U₃TiGe₅ (P6₃/mcm) | DFT (PBEsol) | resistivity at 300 K: 88.0 μΩ cm